Calculated properties

Compound & Space group & Functional & Result \\
\hline
orthorhombic V$_{6}$GaSi & Amm2 & r2SCAN & field gradient Vzz (Ga) 1.98 ×10²¹ V/m²; field gradient's asymmetry (Ga) 0.02; quadrupole coupling size (Ga) 8.18 MHz; highest NQR line (Ga) 4.09 MHz; field gradient Vzz (Si) -0.72 ×10²¹ V/m²; field gradient's asymmetry (Si) 0.28 \\
tetragonal Sn$_{2}$BiTe & I4$_{1}$/amd & r²SCAN+rVV10 & unscreened plasma energy of free electrons 6.02 eV; least unscreened plasma energy over polarisations 5.97 eV; lowest plasmon 14.49 eV; plasmonic quality −ε1/ε2 at 633 nm 0.94; sunlight absorbed by an opaque piece 22 %; daylight through a 10 nm film 13 % \\